Hg<sub>2</sub>ZnSSe<sub>2</sub> in #36, in the CdHg<sub>2</sub>SSe<sub>2</sub> lattice / r²SCANh / computed E<sub>g</sub> (direct) 0.577 eV
L21 InPd<sub>2</sub>Mn / HSE06 / E<sub>form</sub> -0.75 eV atom⁻¹
Ga<sub>2</sub>Fr<sub>2</sub>As<sub>2</sub>O in #12 / r²SCAN+D3(BJ) (remark: without LO-TO splitting) / highest phonon wavenumber at q = 0 (without LO–TO splitting) 639 1/cm
Al<sub>2</sub>InNP<sub>2</sub> in #156 / PBE0 / computed energy band gap 1.52 eV